HCHO adsorbed on Mo(110) by optB88-vdW//rev-vdW-DF2 (remark: the same calculation in rev-vdW-DF2 missed its lab check on binding energies) -> ΔG of adsorption at 200 °C and a pressure of 10 Pa, harmonic adsorbate model -1.06 eV, ΔG of adsorption at 300 °C and a pressure of 10 Pa, harmonic adsorbate model -0.80 eV, ΔG of adsorption at 400 °C and a pressure of 10 Pa, harmonic adsorbate model -0.54 eV
Pt in Fm-3m, (111) intrinsic stacking fault, εzz = −3% (z ∥ plane normal), enthalpy at the corresponding fixed σzz by LDA on r2SCAN geometries (remark: not checked against measurements) -> fault energy per unit area 419 mJ/m²
tetragonal (P42/nmc) Hf0.5Zr0.5O2 with La on 6.25% of the cation sites and compensating vacancies on 1.56% of the O sites, clamped to the polar phase's (111) plane at -1% biaxial strain, in its own lowest orientation, one quasi-random Hf15Zr15La2O63 cell by r2SCAN+rVV10 (remark: not checked against measurements; the tetragonal cell is distorted, and is tetragonal only on average) -> shortest cell edge in the pseudocubic setting 5.104 Å, intermediate pseudocubic lattice parameter 5.115 Å, longest pseudocubic lattice parameter 5.232 Å
La2Si2O7 (amorphous), reaction La-O + HF → La-F + H-O of one molecule with one La-O bond, lowest value found among bonds of this type by r2SCAN+rVV10 (remark: this method missed its lab check on reaction energies; a learned potential made the glass; the search is unsure in glasses with a metal; the attacked bond doesn't fully break) -> E(product) − E(empty glass) − E(free molecule) -2.69 eV
amorphous Al2O3 with 7.2 OH/nm², reaction Mo(CO)6 → Mo(CO)5* + CO at a full inhibitor layer of 1,2,4-triazole (bound by triazole + OH* → C2H2N3* + H2O; 2.7 per nm²), cell footprint 1.11 nm² by HSE06-D3(BJ)//r2SCAN+rVV10 (remark: not checked against measurements; one patch of a glass that a learned potential made; the slab has a lower form) -> TS energy relative to separated reactants 0.75 eV, activation energy from the adsorbed state 1.60 eV, ΔE, separated reactants → adsorbed products 0.25 eV, ΔE, separated reactants → separated products 0.53 eV
bare β-Si3N4(0001), surface Si atom (bonded to 3 N, and to Cl of the adsorbate; 0.2 Å below the adsorbate-free surface's top heavy atom) beside reacted BCl3 (split into BCl2 (on N and Si) and Cl (on Si)), coverage 0.67 per nm² by r2SCAN ΔSCF on r2SCAN+rVV10 geometries (remark: its lab check passed, but had no case like this; the surface is metastable, as it has a lower form; other products may be lower) -> binding energy Eb of the silicon 2p3/2 level with respect to the vacuum level of the surface without adsorbates (calibrated to one measured line) 108.02 eV, XPS chemical shift of Si 2p3/2 from the substrate component 1.22 eV, initial-state term of ΔEB(Si 2p3/2) relative to the substrate line 1.19 eV, final-state component of the Si 2p3/2 CLS (referenced to the substrate line) 0.03 eV
aqueous-phase Si–O bond scission by F⁻ in the SiF3-OGe(OH)3 model cluster for the oxide of SiGe, extra explicit waters: 3, etchant: 1 M, mechanism: associative by LC-ωPBE-D3(BJ)/SMD//B3LYP-D4 (remark: this method missed its lab check; the change with temperature is unreliable) -> lg(k/s⁻¹) per bond from Eyring theory at 80 °C and c(etchant) = 1 mol/L 7.2
reaction Al(CH3CH(CH2)CH3)2(CH3)* → Al(CH3CH(CH2)CH3)(CH3)* + CH3CH(CH2)CH3* on Al-terminated Al3Ta(110) by RPBE//rev-vdW-DF2 (remark: a bond is so stretched that an adsorbate may be little more than its pieces; the saddle has no imaginary mode on a rigid slab; the path may not begin at the reactant's pose) -> forward barrier Ea,fwd, referenced to the adsorbed reactant 0.21 eV
Al(CH3)2F adsorbate on W(110) by rev-vdW-DF2 (remark: this method missed its lab check; a bond is so stretched that an adsorbate may be little more than its pieces; some starts fell apart, so it may be short-lived) -> adsorption energy ΔE_ads (exothermic negative) -1.97 eV, ΔE_form (ref. Al(s), CH4(g), HF(g), H2(g)) -2.07 eV
amorphous In-Zn oxide (In:Zn = 2:1) by TASK (remark: a learned potential made the glass; not checked against measurements) -> mean effective mass of electrons 0.246 m_0
complex of one oxygen vacancy and 2 hydrogen atoms near the a-HfO2/a-In2O3 interface, within non-crystalline HfO2, 5.4 Å from interface no. 1 by TASK (remark: one site in one model; shallow levels aren't counted; the passivant doesn't stay bonded at the defect; a nearby site is lower; a lower state of another sort isn't counted) -> thermodynamically stable charge state with EF at the valence band maximum of amorphous In2O3 4 e, stable charge state with the Fermi level at the conduction band minimum of a-In2O3 2 e
layered hexagonal (held flat) AlN with Gd on 16.7% of the cation sites, clamped to the wurtzite phase's (0001) plane at +2% biaxial strain, one quasi-random Al40Gd8N48 cell by r2SCAN+rVV10 -> mean qB(Al) 2.50 e, mean qB(Gd) 1.85 e, mean qB(N) -2.40 e
the gas-phase dissociative electron attachment e⁻ + Hf(SiMe3)Cl3 → HfCl3 + SiMe3⁻ by r2SCAN-D4//ωB97X-D3(BJ) (remark: not checked against measurements) -> 0 K thermochemical threshold energy 1.84 eV
gaseous InMe(OMe)2⁻, doublet, anion of: dimethoxo(methyl)indium by ωB97X-D3(BJ) -> net atomic charge of indium in the Hirshfeld scheme 0.28 e, Hirshfeld charge of the methyl ligand -0.30 e, Hirshfeld partial charge of each methoxide ligand -0.49 e, Hirshfeld atomic spin population of indium 0.69, Hirshfeld spin population of the methyl group 0.14, Hirshfeld spin population of each OMe group 0.08
NbSi2 in P6422, (10-12) surface, outer planes as cut: Si/Si2/Si/NbSi at depths of 0.0/0.5/0.9/1.3 Å by optB88-vdW//rev-vdW-DF2 (remark: not checked against measurements) -> surface energy σ (at mid-range chemical potentials) 2.05 J/m²
gas-phase ion-pair formation e⁻ + VCl3(NHMe) → VCl2(NHMe)⁺ + Cl⁻ + e⁻ by r2SCAN-D4//ωB97X-D3(BJ) (remark: not checked against measurements; the double hybrid and the other functionals disagree) -> 0 K thermochemical threshold energy 8.01 eV